Computed values

With DFT-HSE06, we obtain for Ni<sub>3</sub>AuInBi(11-20) [P3m1] (film thickness 4.4 Å) a calculated band gap of 0.00 eV.

Calculations on platinum incorporated on the antimony sublattice (Pt<sub>Sb</sub>) (site 1 of 2) in trigonal GeSb<sub>4</sub>Te<sub>7</sub> (1/16 substitution) with mBEEF (remark: doubtful: it includes the strain energy of another functional's geometry) yield a substitution energy of 0.24 eV.

With DFT-HSE06, we obtain for SnPb<sub>2</sub>CdTe<sub>4</sub> [P2/m] a calculated band gap of 0.00 eV.

Calculations on a neutral missing oxygen atom (v<sub>O</sub>) (site 1 of 8) in ordered Mg<sub>0.625</sub>Zn<sub>0.375</sub>O [P3m1] (48-atom cell, μ<sub>i</sub> = μ<sub>i</sub>(pure element)) with SevenNet-l3i5 (machine-learned potential) yield a formation energy of 4.24 eV.

Calculations on ScPdNiGa [F-43m] with DFT-PBEsol yield a formation energy of -0.71 eV per atom.

Calculations on a sheet of MgGe<sub>2</sub>I<sub>6</sub> [C2/m] (1L) with vdW-DF2 (remark: doubtful: it includes the strain energy of another functional's geometry) yield a formation energy of -0.91 eV per atom.

With DFT (LDA), we obtain for a neutral S vacancy (site 3 of 3) in Hg3Zn5S3Se5 [P3m1] (48-atom cell) a calculated gap between filled and empty levels of 0.095 eV.

Calculations on PtPb<sub>2</sub>(100) [I4/mcm] (film thickness 10.5 Å) with DFT-HSE06 yield a density of states within about 0.2 eV of the Fermi level of 0.498 states/eV per atom.